When Cu1 In1 Pd2 in P4/mmm ((110) biaxial strain, ε = +1%) is calculated with TM, the electronic DOS in a window of about ±0.2 eV centered on the Fermi energy is 0.224 states/eV per atom.
When strontium nitride fluoride in Fd-3m is calculated with GGA-PBEsol, the formation energy per atom is -1.9 eV/atom.
We ran SevenNet-0 (machine-learned potential) on Co2 Ir1 Nb1 in Amm2 and found that its volume is 13 A^3/atom.
We ran r2SCAN+SOC on Br5 Cs2 In1 in P4/mmm and found that its computed direct gap E_g,dir is 2.326 eV.
We ran PBEsol+DMFT on rhombohedral perovskite LaCuO3 ((0001) biaxial strain, ε = +1%) and found that its largest lasting magnetic moment of any d shell in the paramagnetic regime is 0.113 μB, its largest instantaneous d-shell moment m_inst is 0.939 μB and its effective mass enhancement is 1.326.
We ran HSE06 hybrid DFT on In2AgAu3Sn3 in P3m1 (on the lattice of In2CuAu3Sn3) (remark: doubtful) and found that its electronic DOS in a window of about ±0.2 eV centered on the Fermi energy is 0.251 states/eV per atom.
When Al5Ga3N4As4 in Cm is calculated with r2SCAN+D4, the formation energy per atom is -0.3 eV/atom.
When Ag2 Al4 Pt1 Ru1 in P4mm is calculated with GGA-PBEsol, the density ρ is 8.728 g/cm³, the mean nearest-neighbour distance is 2.634 Å, the cell parameter a is 3.106 Å, the unit cell dimension c is 12.22 Å and the average Ru-site bond length (8 nearest neighbors) is 2.577 Å.
When Ba1 Co1 Ga6 in P4/mmm (pressure: 15 GPa) is calculated with MS-PBEl, the electronic DOS in a window of about ±0.2 eV centered on the Fermi energy is 0.393 states/eV per atom.
We ran GGA-PBEsol on NaBiW2S8 in C2/m and found that its electron effective mass is 0.52 m₀.
When Ni7 Rh2 in Fmmm is calculated with HSE06 hybrid DFT (remark: doubtful: the cell isn't fully relaxed), the formation energy per atom is -0.1 eV/atom.
We ran r2SCAN meta-GGA on InGaS3 in P61 (+1% biaxial strain in the (0001) plane) and found that its harmonic mean of the directional hole effective masses is 1.873 m₀, its E_strain is 0.665 meV per atom and its average in-plane stress (tensile positive) is 0.554 GPa.
When B1 Br1 Cl1 I1 in P2_1/m is calculated with PET-MAD-S 1.6+D3(BJ) (machine-learned potential), the formation energy per atom is -0.8 eV/atom.
We ran DFT-LDA on TaCu in Cmme (on the lattice of TaAu) and found that its computed band gap is 0.0 eV.
When C12H4P2Se2 in P-1 (pressure: 2 GPa) is calculated with HSE06+D3, the longest center-to-vertex distance in the C coordination polyhedron is 1.544 Å and the volume strain ε_V is -15.25 %.
When Ag1 Hg2 Sb1 in Amm2 is calculated with PET-MAD-S 1.6 (machine-learned potential) (remark: doubtful), the bulk modulus is 42 GPa.